Computed values

the reaction CH2CH(CH)O* → CH2CH(C)O* + H* on Mo(321)
functional: harmonic transition-state theory on r2SCAN+rVV10//rev-vdW-DF2
remark: the same calculation in rev-vdW-DF2 missed its lab check on barriers
log10 k_fwd (s⁻¹) at 200 °C: 11.6
log10 k_fwd (s⁻¹) at 300 °C: 12.0
log10 k_fwd (s⁻¹) at 400 °C: 12.2
log10 kb (s⁻¹ per site, unit coverages) at 300 °C: 3.6

the reaction SiH3I* → SiH3* + I* on Si-terminated IrSi(011) (axes b < a < c)
functional: harmonic transition-state theory on rev-vdW-DF2
remark: this method missed its lab check on barriers; the saddle has no imaginary mode on a rigid slab; it probably has a faster way to split; the saddle is mainly another motion than the bond's breaking
log10 k_fwd (s⁻¹) at 200 °C: 11.8
log10 k_fwd (s⁻¹) at 300 °C: 11.9
log10 k_fwd (s⁻¹) at 400 °C: 11.9
log10 kb (s⁻¹ per site, unit coverages) at 300 °C: -1.4
log10 of the reaction probability per incident gas molecule at 300 °C: 0.0

elementary step *Ir(acac)2 → *Ir(acac) + *acac on the Ir(111) facet, acac: acetylacetonate
functional: harmonic transition-state theory on rev-vdW-DF2
remark: this method missed its lab check on barriers; the barrier may be too low, as DFT didn't follow the whole path; DFT didn't follow the whole path; the saddle is mainly another motion than the bond's breaking
log10 k_fwd (s⁻¹) at 200 °C: 5.5
log10 k_fwd (s⁻¹) at 300 °C: 7.2
log10 k_fwd (s⁻¹) at 400 °C: 8.4
log10 kb (s⁻¹ per site, unit coverages) at 300 °C: 5.0

reaction SiH4* → SiH3* + H* on Ni/Si-terminated NiSi(111) precovered with 1.9 acac per nm², 1.54 nm² cell, acac: acetylacetonate
functional: harmonic transition-state theory on rev-vdW-DF2
remark: this method missed its lab check on clean surfaces' barriers
log10 k_fwd (s⁻¹) at 200 °C: 9.5
log10 k_fwd (s⁻¹) at 300 °C: 9.8
log10 k_fwd (s⁻¹) at 400 °C: 10.0
log10 kb (s⁻¹ per site, unit coverages) at 300 °C: 2.2
base-10 logarithm of the reaction probability per incident gas molecule at 300 °C, if not blocked by the layer: -1.9

step H2O* + Cl* → HCl* + OH* on the Ni-terminated δ-Ni2Si(100) surface (axis setting b < a < c)
functional: harmonic transition-state theory on optB88-vdW//rev-vdW-DF2
remark: the same calculation in rev-vdW-DF2 missed its lab check on barriers; a lower minimum lies just before the saddle
log10 of the forward reaction rate per site in s⁻¹ at unit coverages and 200 °C: 5.5
log10 of the forward reaction rate per site in s⁻¹ at unit coverages and 300 °C: 6.8
log10 of the forward reaction rate per site in s⁻¹ at unit coverages and 400 °C: 7.5

ScHI2(ads) → ScI2(ads) + H(ads) on Al3Sc(111) with mixed Al/Sc termination
functional: harmonic transition-state theory on optB88-vdW//rev-vdW-DF2
remark: the same calculation in rev-vdW-DF2 missed its lab check on barriers
log10 k_fwd (s⁻¹) at 200 °C: 11.1
log10 k_fwd (s⁻¹) at 300 °C: 11.5
log10 k_fwd (s⁻¹) at 400 °C: 11.8
log10 kb (s⁻¹ per site, unit coverages) at 300 °C: 11.2

reaction Ru(tmm)* → Ru(CH2C(CH)CH2)* + H* on Ru(10-11), tmm: trimethylenemethane
functional: harmonic transition-state theory on optB88-vdW//rev-vdW-DF2
remark: the same calculation in rev-vdW-DF2 missed its lab check on barriers
log10 k_fwd (s⁻¹) at 200 °C: 9.2
log10 k_fwd (s⁻¹) at 300 °C: 9.9
log10 k_fwd (s⁻¹) at 400 °C: 10.4
log10 kb (s⁻¹ per site, unit coverages) at 300 °C: 7.4

CH3CNCH3(ads) → CH3CNCH2(ads) + H(ads) on RhAl(110) with mixed Al/Rh termination
functional: harmonic transition-state theory on RPBE//rev-vdW-DF2
log10 k_fwd (s⁻¹) at 200 °C: -2.7
log10 k_fwd (s⁻¹) at 300 °C: -0.1
log10 k_fwd (s⁻¹) at 400 °C: 1.8
log10 kb (s⁻¹ per site, unit coverages) at 300 °C: 7.2

TiSi(210) surface reaction SiCl2N(CH3)2* → SiClN(CH3)2* + Cl* (Si-terminated slab, cell edges b < c < a)
functional: harmonic transition-state theory on optB88-vdW//rev-vdW-DF2
remark: the same calculation in rev-vdW-DF2 missed its lab check on barriers
log10 k_fwd (s⁻¹) at 200 °C: 12.6
log10 k_fwd (s⁻¹) at 300 °C: 12.6
log10 k_fwd (s⁻¹) at 400 °C: 12.6
log10 kb (s⁻¹ per site, unit coverages) at 300 °C: 10.5

bond scission of adsorbed CH2CHCHCH2O that gives CH2CHCHCHO* and H* on rhodium (211)
functional: harmonic transition-state theory on r2SCAN+rVV10//rev-vdW-DF2
remark: the same calculation in rev-vdW-DF2 missed its lab check on barriers; the slab's lower magnetic state isn't used
log10 k_fwd (s⁻¹) at 200 °C: 9.6
log10 k_fwd (s⁻¹) at 300 °C: 10.2
log10 k_fwd (s⁻¹) at 400 °C: 10.6
log10 kb (s⁻¹ per site, unit coverages) at 300 °C: 1.0

CH2NC(CH3)NC(ads) → CHNC(CH3)NC(ads) + H(ads) on CoSi(100) with mixed Co/Si termination
functional: harmonic transition-state theory on rev-vdW-DF2
remark: this method missed its lab check on barriers
log10 k_fwd (s⁻¹) at 200 °C: 5.6
log10 k_fwd (s⁻¹) at 300 °C: 6.9
log10 k_fwd (s⁻¹) at 400 °C: 7.8
log10 kb (s⁻¹ per site, unit coverages) at 300 °C: 9.1

transformation of surface-bound Ta(NH)F3 into surface-bound Ta(HF)NF2 on the nitrogen-terminated (10-11) face of epsilon-TaN
functional: harmonic transition-state theory on rev-vdW-DF2
remark: this method missed its lab check on barriers; a lower path, on which other bonds change too, may exist; the barrier may be too low, as DFT didn't follow the whole path; a much lower path may exist
log10 k_fwd (s⁻¹) at 200 °C: -10.5
log10 k_fwd (s⁻¹) at 300 °C: -6.3
log10 k_fwd (s⁻¹) at 400 °C: -3.3
log10(k_rev/s⁻¹) at 300 °C: 6.8

the reaction SiClF3* → SiF3* + Cl* on Si-terminated C54-TiSi2(111)
functional: harmonic transition-state theory on r2SCAN+rVV10//rev-vdW-DF2
remark: the same calculation in rev-vdW-DF2 missed its lab check on barriers
log10 k_fwd (s⁻¹) at 200 °C: 3.6
log10 k_fwd (s⁻¹) at 300 °C: 5.1
log10 k_fwd (s⁻¹) at 400 °C: 6.1
log10 kb (s⁻¹ per site, unit coverages) at 300 °C: 1.5
log10 of the reaction probability per incident gas molecule at 300 °C: -8.5

the reaction CH3N(CH3)CH2CHN(CH2)CH3* → CH3N(CH3)CH2CN(CH2)CH3* + H* on Si-terminated NiSi2(111)
functional: harmonic transition-state theory on rev-vdW-DF2
remark: this method missed its lab check on barriers
log10 k_fwd (s⁻¹) at 200 °C: 2.4
log10 k_fwd (s⁻¹) at 300 °C: 4.1
log10 k_fwd (s⁻¹) at 400 °C: 5.4
log10 kb (s⁻¹ per site, unit coverages) at 300 °C: 2.6

elementary step CH2C(O)CHNCH2O* + O* → CH2C(O)CHNCHO* + OH* on Cu(111)
functional: harmonic transition-state theory on r2SCAN+rVV10//rev-vdW-DF2
remark: the same calculation in rev-vdW-DF2 missed its lab check on barriers
log10 of the forward reaction rate per site in s⁻¹ at unit coverages and 200 °C: 4.2
log10 of the forward reaction rate per site in s⁻¹ at unit coverages and 300 °C: 5.8
log10 of the forward reaction rate per site in s⁻¹ at unit coverages and 400 °C: 6.9
log10 kb (s⁻¹ per site, unit coverages) at 300 °C: -1.1

the reaction Al(CH3)2ClI* → Al(CH3)2I* + Cl* on Al-terminated Al3Ti(110)
functional: harmonic transition-state theory on optB88-vdW//rev-vdW-DF2
remark: the same calculation in rev-vdW-DF2 missed its lab check on barriers; a lower path, on which other bonds change too, may exist
log10 k_fwd (s⁻¹) at 200 °C: 5.1
log10 k_fwd (s⁻¹) at 300 °C: 6.5
log10 k_fwd (s⁻¹) at 400 °C: 7.5

the reaction CH3C(CH)CH2* → CH3CCH2* + CH* on N/Ti-terminated TiN(100)
functional: harmonic transition-state theory on rev-vdW-DF2
remark: this method missed its lab check on barriers
log10 k_fwd (s⁻¹) at 200 °C: -4.7
log10 k_fwd (s⁻¹) at 300 °C: -1.7
log10 k_fwd (s⁻¹) at 400 °C: 0.4
log10 kb (s⁻¹ per site, unit coverages) at 300 °C: 7.4